[r2SCAN+rVV10 with HSE06 band edges] BiSbTe3 in P2/m, #10, Zr replacing Bi, chemically ordered alloy, elemental reservoirs (Δμi = 0 for all species) (remark: an unsure finite-size correction; not checked against measurements): formation energy with Fermi level in mid gap = -1.95 eV, most stable charge with Fermi level in mid gap = 1 e
[rev-vdW-DF2 with HSE06 band edges] HfZrO4 in P-1, Cu on Hf's site, an ordered alloy, with the pure elements as reservoirs (remark: not checked against measurements): formation energy with Fermi level in mid gap = 9.43 eV, most stable charge with Fermi level in mid gap = -2 e
[r2SCAN+rVV10 with HSE06 band edges] AlIn3As4 in P-43m, #215, Ge replacing Al, chemically ordered alloy, elemental reservoirs (Δμi = 0 for all species) (remark: not checked against measurements): formation energy with Fermi level in mid gap = 1.25 eV, most stable charge with Fermi level in mid gap = 1 e
[rev-vdW-DF2 with HSE06 band edges] B-Ta2O5 in C2/c, interstitial Pd, with the pure elements as reservoirs (remark: a lower state may be missing; not checked against measurements): formation energy with Fermi level in mid gap = 2.30 eV, most stable charge with Fermi level in mid gap = 2 e
[HSE06] 1T-HfS2, P at an interstitial site, Δμi = 0 for all elements, relative to the elemental phases (remark: a lower state may be missing; the guest may have taken a host atom's site; not checked against measurements): formation energy with Fermi level in mid gap = 1.21 eV, most stable charge with Fermi level in mid gap = 3 e, formation energy with Fermi level at valence band top (charge +3) = -1.55 eV
[rev-vdW-DF2 with HSE06 band edges] CuAu-ordered GaAlAs2 in P-4m2, Be on Al's site, an ordered alloy, with the pure elements as reservoirs (remark: not checked against measurements): formation energy with Fermi level in mid gap = 0.48 eV, most stable charge with Fermi level in mid gap = -1 e
[r2SCAN with HSE06 band edges] t-HfO2, B replacing O, Δμi = 0 for all elements, relative to the elemental phases (remark: an unsure finite-size correction; not checked against measurements): formation energy with Fermi level in mid gap = 1.96 eV, most stable charge with Fermi level in mid gap = 5 e
[r2SCAN with HSE06 band edges] ScAl7N8 in Cm, C on Al's site, an ordered alloy, on the 2a site with 4 N neighbours at a mean 1.91 Å, with the pure elements as reservoirs (remark: not checked against measurements): formation energy with Fermi level in mid gap = 6.61 eV, most stable charge with Fermi level in mid gap = 1 e
[r2SCAN with HSE06 band edges] zinc-blende GeSi, Re replacing Ge, Δμi = 0 for all elements, relative to the elemental phases (remark: not checked against measurements): formation energy with Fermi level in mid gap = 2.25 eV, most stable charge with Fermi level in mid gap = -1 e
[HSE06] bromellite (BeO), Ta replacing Be, Δμi = 0 for all elements, relative to the elemental phases (remark: a hybrid suits this metal reservoir poorly; not checked against measurements): formation energy with Fermi level in mid gap = 7.85 eV, most stable charge with Fermi level in mid gap = 1 e, formation energy with Fermi level at valence band top (charge +3) = -4.54 eV, formation energy with Fermi level at valence band top (charge +2) = -1.30 eV, formation energy with Fermi level at valence band top (charge +1) = 3.07 eV, formation energy with Fermi level at valence band top (charge 0) = 9.77 eV
[rev-vdW-DF2 with HSE06 band edges] rutile MgF2 in P42/mnm, #136, Hf replacing Mg, Δμi = 0 for all elements, relative to the elemental phases (remark: an unsure finite-size correction; not checked against measurements): formation energy with Fermi level in mid gap = 0.44 eV, most stable charge with Fermi level in mid gap = 2 e
[rev-vdW-DF2 with HSE06 band edges] ZnO, Cd replacing Zn, Δμi = 0 for all elements, relative to the elemental phases (remark: not checked against measurements): formation energy with Fermi level in mid gap = 1.21 eV, most stable charge with Fermi level in mid gap = 0.00 e
[HSE06] ferroelectric TaLiO3, F at an interstitial site, Δμi = 0 for all elements, relative to the elemental phases (remark: a lower state may be missing; not checked against measurements): formation energy with Fermi level in mid gap = -0.26 eV, most stable charge with Fermi level in mid gap = -1 e, formation energy with Fermi level at valence band top (charge -1) = 2.49 eV
[rev-vdW-DF2 with HSE06 band edges] AlAs, Co at an interstitial site, Δμi = 0 for all elements, relative to the elemental phases (remark: a lower state may be missing; not checked against measurements): formation energy with Fermi level in mid gap = 1.92 eV, most stable charge with Fermi level in mid gap = 1 e
[rev-vdW-DF2 with HSE06 band edges] rutile SnO2, Li replacing Sn, Δμi = 0 for all elements, relative to the elemental phases (remark: not checked against measurements): formation energy with Fermi level in mid gap = 5.97 eV, most stable charge with Fermi level in mid gap = -1 e
[rev-vdW-DF2 with HSE06 band edges] monoclinic As2Se3, Cl at an interstitial site, Δμi = 0 for all elements, relative to the elemental phases (remark: a lower state may be missing; not converged with the cell's size; not checked against measurements): formation energy with Fermi level in mid gap = 0.11 eV, most stable charge with Fermi level in mid gap = -1 e